First-principles data

Formula & Case & Functional & Remark & Relative stability of substitutional H (energy above the lowest-energy H state there) [eV] & ΔE(H_i) relative to the most stable H state there [eV] \\
\hline
H diffusion along the Σ13 (510)[001] symmetric tilt grain boundary in bcc Mo & - & PBEsol & the same calculation in r2SCAN missed its lab check & 1.35 & 0.00 \\
H diffusion along the coincidence interface of Mo(110) with N-terminated TiN(111) & matched at 14:13 surface cells, rotated by 0.8°, TiN strained by 0.2% and -2.7% & r2SCAN & this method missed its lab check; an idealized interface & 1.09 & 0.00 \\